Simulation summary

vitreous GeS2, reaction S-S + NH3 → S-NH2 + H-S of one molecule with one S-S bond, at one typical 2.06 Å bond, attacked S bonded to 1 S and 1 Ge, leaving S bonded to 1 S and 1 Ge at 94° to the bond by r2SCAN on r2SCAN+rVV10 geometries (remark: the same calculation in r2SCAN+rVV10 missed its lab check on reaction energies; a learned potential made the glass; includes a lasting rearrangement of the glass) => energy change on reaction, starting from the free gas and the gas-free glass (negative when favoured) 0.81 eV
HCHO(ad) → CH2(ad) + O(ad) on EtCp/Ir(111) (EtCp precoverage 1.9 × 10¹⁴ cm⁻²), surface cell area 1.61 nm² by optB88-vdW//rev-vdW-DF2 (remark: not checked against measurements; an adsorbed state may be short-lived) => reaction energy E_rxn, non-interacting separate adsorbates -0.16 eV
reaction IrCl(CO)* → IrCl* + CO* on Si-terminated IrSi(011) (axes b < a < c) precovered with 2.5 Cl per nm², surface cell area 1.57 nm² by RPBE//rev-vdW-DF2 (remark: this method puts whole depositions too far uphill; an adsorbed state may be short-lived) => reaction energy E_rxn, non-interacting separate adsorbates 0.55 eV
SiH2I2* scission to SiH2I* + I* on Si-terminated TaSi2 (10-12) precovered by 6.5 I nm⁻², surface cell area 1.53 nm² by rev-vdW-DF2 (remark: not checked against measurements; the surface itself rearranges; an adsorbed state may be short-lived; it may split as it lands; the layer rearranges into a higher form than its reference, and a lower one may exist; the search may have missed a lower arrangement of the layer) => reaction energy E_rxn, non-interacting separate adsorbates 1.30 eV
surface reaction SiI3N(CH3)2* → N(CH3)2* + SiI3* on tetragonal MoSi2(110) (Mo/Si termination) by RPBE//rev-vdW-DF2 (remark: not checked against measurements) => reaction energy E_rxn, non-interacting separate adsorbates -0.31 eV
a-SiBCN (8 at.% H, Si28B24N54C8H10 supercell), reaction B-N + CH3OH → B-OCH3 + H-N of one molecule with one B-N bond, selected typical bond: 1.44 Å, target B coordination: 2 N and 1 C, leaving N coordination: 2 B and 1 Si, angles to the bond at that N: 117°, 121° by PBE0-D3(BJ) on r2SCAN+rVV10 geometries (remark: the same calculation in r2SCAN+rVV10 missed its lab check on reaction energies; the glass is a bond-switching model; this glass's gap and easiest reactions may be those of defects; the attacked bond doesn't fully break; counted from a lower form of the glass) => energy change on reaction, starting from the free gas and the gas-free glass (negative when favoured) 0.15 eV
Al(CH3)3* → Al(CH3)2* + CH3* on F-precovered, Al-terminated RuAl(100) (13.0 F/nm²), surface cell area 1.07 nm² by rev-vdW-DF2 (remark: this method puts whole depositions too far uphill; the surface itself rearranges; the layer rearranges into a higher form than its reference, and a lower one may exist) => reaction energy E_rxn, non-interacting separate adsorbates -0.88 eV
pristine α-Al2O3(1-102), etch step (*Cl)2(*O)2AlCl → the surface without it + AlCl3(g) (AlCl3 leaving; once the site has reacted with 3 HCl), 1.22 nm² surface cell by r2SCAN+rVV10 (remark: not checked against measurements; other bonds change too) => energy of reaction to form the isolated products 2.98 eV
reaction Ni(tmeda)(C2H5)Cl* → Ni(tmeda)(C2H4)Cl* + H* on Al-terminated Ni2Al3(10-11), tmeda: tetramethylethylenediamine by RPBE//rev-vdW-DF2 (remark: this method puts whole depositions too far uphill; a bond is so stretched that an adsorbate may be little more than its pieces; a pose with a barely broken bond is lower) => reaction energy E_rxn, non-interacting separate adsorbates 0.29 eV
alpha-cristobalite SiO2 (101) surface, single silanol coverage 4.9 /nm², reaction O-SiH2(NHtBu)* + OH → O-SiH(NHtBu)(OH)* + H (ligand's substitution by a radical; following O-H* + SiH2(NHtBu)2 → O-SiH2(NHtBu)* + tBuNH2; the grafted Si is bonded to one O of the surface), 1.63 nm² surface cell by ωB97M-V//r2SCAN+rVV10 (remark: not checked against measurements) => reaction energy ΔE, separated reactants → separated products, at the most favorable site found -1.93 eV
CH2OH* → CHOH* + H* on θ-CuAl2(101) (Al/Cu-terminated) by r2SCAN+rVV10//rev-vdW-DF2 (remark: not checked against measurements) => reaction energy E_rxn, non-interacting separate adsorbates 0.48 eV
reaction Al(N(CH3)2)2* → Al(N(CH3)2)* + N(CH3)2* on Al/Rh-terminated RhAl(110) precovered with 11.9 Al per nm², surface cell area 1.01 nm² by RPBE//rev-vdW-DF2 (remark: this method puts whole depositions too far uphill) => reaction energy E_rxn, non-interacting separate adsorbates -0.11 eV
reaction Zr(cyclo[C(CH2)CHCHCHCH])(MeCp)* → Zr(MeCp)* + cyclo[C(CH2)CHCHCHCH]* on Al-terminated D023-ZrAl3(110) by rev-vdW-DF2 (remark: this method puts whole depositions too far uphill) => reaction energy E_rxn, non-interacting separate adsorbates -0.57 eV
otherwise clean Ge(001)-(2×1) surface, reaction SiHCl2* → SiCl2* + H* (decomposition of an adsorbed fragment; the group's H moves to a surface Ge atom that is two bonds from its site, and its Si atom bonds to a surface Ge atom that is two bonds from its site) at the two atoms of one dimer (Ge-SiHCl2 and Ge-H), 2.56 nm² surface cell by HSE06-D3(BJ)//r2SCAN+rVV10 (remark: not checked against measurements; a state with two lone dangling bonds may have a lower, spin-polarized form) => reaction energy 0.11 eV
otherwise H-covered Si(001)-2×1, reaction I* + H* → HI(g) (recombinative desorption) at the two atoms of one dimer (Si-I and Ge-H), 2.36 nm² cell by HSE06-D3(BJ)//r2SCAN+rVV10 (remark: not checked against measurements) => reaction energy ΔEr to the isolated products 2.89 eV, pre-desorption reaction energy (to adsorbed products) 2.30 eV, energy of desorption of the gaseous product 0.59 eV
formation of NiCl* and Cl* from NiCl2* on the Ni/Si-terminated NiSi(111) slab with H preadsorbed at an areal density of 2.6 nm⁻², surface cell area 1.16 nm² by rev-vdW-DF2 (remark: this method puts whole depositions too far uphill; the layer rearranges into a higher form than its reference, and a lower one may exist; it may split as it lands) => reaction energy E_rxn, non-interacting separate adsorbates -0.20 eV
H/AlN(0001), with the reaction site excluded from the H coverage, reaction OH* + H* → H2O(g) (recombinative desorption) at two neighbouring top atoms (Al-OH and Al-H), three out of four top-layer atoms carry H, 1.00 nm² simulation cell by RPBE//r2SCAN+rVV10 (remark: not checked against measurements) => reaction energy ΔEr to the isolated products 3.25 eV, pre-desorption reaction energy (to adsorbed products) 2.02 eV, energy of desorption of the gaseous product 1.23 eV
bond-breaking step that turns adsorbed Ti(CH3) into adsorbed Ti(CH2) plus hydrogen adatom on Si/Ti-terminated Ti5Si3(0001) by RPBE//rev-vdW-DF2 (remark: this method puts whole depositions too far uphill; the program warned about an electronic state) => reaction energy E_rxn, non-interacting separate adsorbates -0.61 eV
the reaction Al(CH3CH(CH2)CH3)Cl2* → Al(CH3CH(CH2)CH3)Cl* + Cl* on Al/Cu-terminated η2-CuAl(001) (axes b < c < a) by RPBE//rev-vdW-DF2 (remark: this method puts whole depositions too far uphill) => reaction energy E_rxn, non-interacting separate adsorbates 0.14 eV
reaction RhCp(CO)2* + O* → Rh(CO)2* + cyclo[CH(O)CHCHCHCH]* on Rh(211) by RPBE//rev-vdW-DF2 (remark: this method puts whole depositions too far uphill; a bond is so stretched that an adsorbate may be little more than its pieces) => reaction energy E_rxn, non-interacting separate adsorbates 0.67 eV
conversion of surface-bound Zn(C2H5)2 and WOF4 into surface-bound Zn(C2H5)2F and WOF3 on W(110) by RPBE//rev-vdW-DF2 (remark: this method puts whole depositions too far uphill; an adsorbate has partly split) => reaction energy E_rxn, non-interacting separate adsorbates -0.60 eV
the reaction Mo(NH3)(PF3)3* → Mo(NH3)(PF3)2* + PF3* on Mo/N-terminated β-Mo2N(001) by optB88-vdW//rev-vdW-DF2 (remark: this method puts whole depositions too far uphill) => reaction energy E_rxn, non-interacting separate adsorbates -0.31 eV
loss of one H atom from adsorbed CH2CHCH2O to the Ni(111) surface, leaving CH2CHCHO* and H* by RPBE//rev-vdW-DF2 (remark: not checked against measurements) => reaction energy E_rxn, non-interacting separate adsorbates -0.38 eV
vitreous InGaZnO4, reaction In-O + H2S → In-SH + H-O of one molecule with one In-O bond, min. found across such bonds by r2SCAN+rVV10 (remark: this method missed its lab check on reaction energies; a learned potential made the glass; the search is unsure in glasses with a metal; the attacked bond doesn't fully break) => energy change on reaction, starting from the free gas and the gas-free glass (negative when favoured) -0.43 eV
clean InAs(111)B-2×2, reaction Al(CH3)3(g) → Al(CH3)2* + CH3* (dissociative adsorption) at two atoms of one trimer (bare As and bare As), 1.92 nm² cell by ωB97M-V//r2SCAN+rVV10 (remark: not checked against measurements; other bonds change too) => energy of the product relative to the separated reactants 0.52 eV
reaction H2* → 2 H* on Ru/Si-terminated CsCl-type RuSi(110) precovered with 14.4 Si per nm², surface cell area 0.97 nm² by optB88-vdW//rev-vdW-DF2 (remark: not checked against measurements; the surface itself rearranges) => reaction energy E_rxn, non-interacting separate adsorbates -0.56 eV
dissociation of adsorbed HCHO to adsorbed HCO and H on Ru(0001) with 2.5 preadsorbed acetylacetonate ligands per nm², 1.59 nm² cell, acac: acetylacetonate by RPBE//rev-vdW-DF2 (remark: not checked against measurements; an adsorbed state may be short-lived) => reaction energy E_rxn, non-interacting separate adsorbates -0.67 eV
H/InN(0001), with the reaction site excluded from the H coverage, reaction GaCl3(g) + NH2* → NH(GaCl2)* + HCl(g) (exchange with a surface group; the two bonds swap partners) at a surface In atom, θ_H = 0.75 ML, neighbouring In site occupied by H, cell area 1.30 nm² by rev-vdW-DF2//r2SCAN+rVV10 (remark: not checked against measurements; other bonds change too; the surface rearranged as it relaxed) => E(separated products) − E(separated reactants) -0.08 eV, energy change from separated reactants to products still adsorbed on the surface -0.30 eV, energy of desorption of the gaseous product 0.22 eV
reaction Hf(NH2)(Cp)* → Hf(Cp)* + NH2* on Hf/N-terminated HfN(100) by r2SCAN+rVV10//rev-vdW-DF2 (remark: this method puts whole depositions too far uphill) => reaction energy E_rxn, non-interacting separate adsorbates 1.13 eV
reaction SiHCl3* → SiHCl2* + Cl* on Si-terminated ZrSi2(021) (axes c < a < b) by rev-vdW-DF2 (remark: not checked against measurements) => reaction energy E_rxn, non-interacting separate adsorbates -1.59 eV
reaction MoHCp2* → MoH(Cp)* + (Cp)* on Si-terminated Mo5Si3(110) by optB88-vdW//rev-vdW-DF2 (remark: this method puts whole depositions too far uphill) => reaction energy E_rxn, non-interacting separate adsorbates -0.98 eV
rutile GeO2(110) fluorinated to 5.6 terminal F and 5.6 bridging F per nm², etch step *GeF + HF(g) → *GeF-F + H (on 1 O) (HF splitting its H-F bond), 1.07 nm² surface cell by RPBE//r2SCAN+rVV10 (remark: not checked against measurements; other bonds change too; sensitive to the slab's thickness) => E(product) − E(separated reactants) 1.18 eV